reaction MoF5(g) + 5/2 chd(g) → Mo(s) + 5/2 C6H6(g) + 5 HF(g), chd: 1,3-cyclohexadiene by ωB97M-V with measured sublimation enthalpies (remark: this method missed its lab check) => reaction enthalpy at 298 K -1.22 eV